Calculated properties

1. H-decorated O vacancy near the interface of amorphous SiO₂ on amorphous InGaZnO₄ (interface model 2), d_int = 3.2 Å (in a-InGaZnO₄, from interface #1): hybrid DFT (HSE06) (remark: one site in one model; one charge is only metastable; the glass itself may hold the carrier; the passivant doesn't stay bonded at the defect; includes a wider rearrangement of the stack; an unsure charge correction; this method missed its lab check) thermodynamic charge-state transition energy (+3/+1) measured from the valence band top of amorphous InGaZnO₄ 2.68 eV